DFT results

r²SCAN+rVV10 predicts that wurtzite-type AlN with magnesium substituted on 12.5% and molybdenum on 4.17% of the cation sites (stress-free, one quasi-random Al40Mg6Mo2N48 cell, single domain) (remark: not checked against measurements) has a piezoelectric tensor component e33 of 1.87 C/m2, a piezoelectric tensor component e31 of -0.60 C/m2, a piezoelectric tensor component e15 of -0.27 C/m2 and a substrate-clamped piezoelectric coefficient (e31,f) of -1.30 C/m2.
r²SCAN gives HfO2:(Al,F) in the polar Pca2₁ phase, 6.25% cation-site Al and 3.12% anion-site F (stress-free, one quasi-random Hf30Al2O62F2 cell, single domain, axis 1 the long one and 3 along the polarization as counted from fluorite) (remark: not checked against measurements) a piezoelectric tensor component e33 of -1.44 C/m2, a piezoelectric tensor component e31 of -2.48 C/m2, a piezoelectric tensor component e32 of -1.50 C/m2, a piezoelectric tensor component e15 of -0.65 C/m2 and a piezoelectric tensor component e24 of 0.67 C/m2.
PBEsol predicts that the polar Pca2₁ phase of Hf0.5Zr0.5O2 with 12.5 cat.% Gd and compensating vacancies on 3.12% of O sites ((111) film at +2% biaxial strain, one quasi-random Hf14Zr14Gd4O62 cell, single domain, axis 1 the long one and 3 along the polarization as counted from fluorite) (remark: not checked against measurements; the polar phase is strongly distorted; functionals disagree widely) has a piezoelectric tensor component e33 of -0.17 C/m2.
r²SCAN predicts that wurtzite GaN with Be on 4.17% of the cation sites and Ti on 4.17% of the cation sites (stress-free, one quasi-random Ga44Be2Ti2N48 cell, single domain) (remark: not checked against measurements) has a piezoelectric tensor component e33 of 0.70 C/m2, a piezoelectric tensor component e31 of -0.35 C/m2, a piezoelectric tensor component e15 of -0.23 C/m2 and a substrate-clamped piezoelectric coefficient (e31,f) of -0.53 C/m2.
HSE06 gives polar orthorhombic (Pca21) ZrO2 with Gd on 6.25% of the cation sites, Sc on 6.25% of the cation sites and compensating vacancies on 3.12% of the O sites (stress-free, one quasi-random Zr28Gd2Sc2O62 cell, single domain, axis 1 the long one and 3 along the polarization as counted from fluorite) (remark: not checked against measurements; a more distorted form of the stress-free polar phase is lower) a piezoelectric tensor component e33 of -0.91 C/m2, a piezoelectric tensor component e31 of -1.00 C/m2, a piezoelectric tensor component e32 of -1.47 C/m2, a piezoelectric tensor component e15 of -0.09 C/m2 and a piezoelectric tensor component e24 of 0.64 C/m2.
r²SCAN+rVV10 gives wurtzite Al0.83Sc0.17N with La on 16.7% of the cation sites (stress-free, one quasi-random Al32Sc8La8N48 cell, single domain) (remark: not checked against measurements) a piezoelectric tensor component e33 of 1.91 C/m2, a piezoelectric tensor component e31 of -0.58 C/m2, a piezoelectric tensor component e15 of -0.57 C/m2 and a substrate-clamped piezoelectric coefficient (e31,f) of -1.50 C/m2.
PBEsol gives wurtzite AlN with Zn on 4.17% of the cation sites and Sn on 4.17% of the cation sites (stress-free, one quasi-random Al44Zn2Sn2N48 cell, single domain) (remark: not checked against measurements) a piezoelectric tensor component e33 of 1.55 C/m2, a piezoelectric tensor component e31 of -0.63 C/m2, a piezoelectric tensor component e15 of -0.36 C/m2 and a substrate-clamped piezoelectric coefficient (e31,f) of -1.11 C/m2.
PBEsol gives the polar Pca2₁ phase of Hf0.5Zr0.5O2 with 6.25 cat.% Sc and compensating vacancies on 1.56% of O sites ((001) film at -1% biaxial strain, one quasi-random Hf15Zr15Sc2O63 cell, single domain, axis 1 the long one and 3 along the polarization as counted from fluorite) (remark: not checked against measurements) a piezoelectric tensor component e33 of -0.96 C/m2, a piezoelectric tensor component e31 of -0.88 C/m2, a piezoelectric tensor component e32 of -1.44 C/m2, a piezoelectric tensor component e15 of -0.09 C/m2 and a piezoelectric tensor component e24 of 0.78 C/m2.
r²SCAN gives wurtzite-type GaN with magnesium substituted on 8.33% and zirconium on 8.33% of the cation sites ((0001) film at 0% biaxial strain, one quasi-random Ga40Mg4Zr4N48 cell, single domain) (remark: not checked against measurements) a piezoelectric tensor component e33 of 1.18 C/m2, a piezoelectric tensor component e31 of -0.47 C/m2, a piezoelectric tensor component e15 of -0.28 C/m2 and a substrate-clamped piezoelectric coefficient (e31,f) of -0.85 C/m2.
HSE06 gives wurtzite-type Al0.67Sc0.33N with magnesium substituted on 8.33% and hafnium on 8.33% of the cation sites (stress-free, one quasi-random Al24Sc16Hf4Mg4N48 cell, single domain) (remark: not checked against measurements) a piezoelectric tensor component e33 of 3.41 C/m2, a piezoelectric tensor component e31 of -0.79 C/m2, a piezoelectric tensor component e15 of -0.17 C/m2 and a substrate-clamped piezoelectric coefficient (e31,f) of -4.09 C/m2.
r²SCAN gives polar orthorhombic (Pca21) ZrO2 with In on 6.25% of the cation sites and compensating vacancies on 1.56% of the O sites ((001) film at 0% biaxial strain, one quasi-random Zr30In2O63 cell, single domain, axis 1 the long one and 3 along the polarization as counted from fluorite) (remark: not checked against measurements) a piezoelectric tensor component e33 of -1.21 C/m2, a piezoelectric tensor component e31 of -1.68 C/m2, a piezoelectric tensor component e32 of -1.60 C/m2, a piezoelectric tensor component e15 of -0.20 C/m2 and a piezoelectric tensor component e24 of 0.70 C/m2.
r²SCAN predicts that polar o-ZrO2 with 6.25% of the cations replaced by Ti ((001) film at 0% biaxial strain, one quasi-random Zr30Ti2O64 cell, single domain, axis 1 the long one and 3 along the polarization as counted from fluorite) (remark: not checked against measurements) has a piezoelectric tensor component e33 of -1.94 C/m2, a piezoelectric tensor component e31 of -3.11 C/m2, a piezoelectric tensor component e32 of -2.51 C/m2, a piezoelectric tensor component e15 of -0.51 C/m2 and a piezoelectric tensor component e24 of 0.66 C/m2.